| Formula | Symmetry | Case | Functional | Remark | Ionisation energy [eV] |
|---|---|---|---|---|---|
| orthorhombic BaCaZnP₂ | Cmc2₁, #36 | (1 0 0) slab, 6.3 Å thick film | r2SCAN+rVV10 | - | 3.55 |
| orthorhombic CsRbPdSe₂ | Imm2, #44 | (1 0 0) slab, 7.6 Å thick film | r²SCAN | - | 2.74 |
| tetragonal Fr₂AsOF₅ | I4mm, #107 | (1 0 0) slab, 12.7 Å thick film | TASK | - | 5.82 |
| CoAs2O6 | P-31m | (11-20) surface, 4.8 Å film | HSE06 | not the ground state | 8.58 |
| tetragonal HfGeO₄ | P4/nbm, #125 | (1 0 0) slab, 7.6 Å thick film | TASK | - | 7.79 |
| trigonal CdHgTe₂ | P3m1, #156 | (112̄0) slab, 4.6 Å thick film | HSE06 | - | 5.80 |
| monoclinic MgCd₅Te₆ | Cm, #8 | (0 1 0) slab, 6.9 Å thick film | HSE06 | - | 5.89 |
| Ga3N2P | P31m | (10-10) surface, 5.1 Å film | r²SCAN | - | 5.82 |